the (001) surface of Al-containing Si at +2% strain and a relative I chemical potential of −0.4 eV was studied in r²SCAN, where its potential at the clearing threshold equals -1.16 eV, its average surface stress equals -0.432 N/m and its absolute chemical potential offset from the nearest phase boundary equals 0.63 eV.